DFT results

an optimally tuned hybrid with spin-orbit coupling run on monoclinic Ca₂Sn₃O₈ (C2/m, no. 12) finished: calculated bandgap = 5.3 eV
r2SCAN run on orthorhombic SrCu₄Si₂ (Cmmm, no. 65) finished: incompressibility = 93 GPa
r2SCAN run on TiTaC2 (P4/mmm) finished: principal plasma energy ratio ħω_p,mid/ħω_p,max = 1, solar absorptivity of a planar surface = 47 %, light transmittance τv of a layer of thickness 10 nm under daylight illumination = 46 %, plasmonic quality factor −ε1/ε2 at 633 nm = 0.00, reflectivity at 633 nm = 32 %, 633 nm reflectivity contrast between light polarizations = 2 points
r2SCAN run on monoclinic Sc₈OsPt₂ (C2/m, no. 12) finished: incompressibility = 96 GPa
HSE06 run on monoclinic Cu₂B₂SeS₃ (C2, no. 5) finished: calculated minimum direct energy gap = 2.54 eV, calculated energy gap including spin-orbit interaction = 2.54 eV
r2SCAN run on rhombohedral SrHfP₂ (R3̄m, no. 166), (101̄4) surface plane finished: γ_surf = 0.6 J m⁻²
HSE06 run on monoclinic Nd₂(SO₄)₃ (C2/c, no. 15) finished: ΔHf = -2.2 eV per atom; vs experiment: formation enthalpy -928.2 kcal/mol, or -2.368 eV/atom
r2SCAN run on delta-TaN (Fm3̄m, no. 225) finished: solar absorptivity of a planar surface = 7 %, light transmittance τv of a layer of thickness 10 nm under daylight illumination = 27 %, plasmonic quality factor −ε1/ε2 at 633 nm = 4.88, reflectivity at 633 nm = 93 %, 633 nm reflectivity contrast between light polarizations = 0 points, imaginary part of the interband dielectric function averaged over 800–2500 nm = 14.9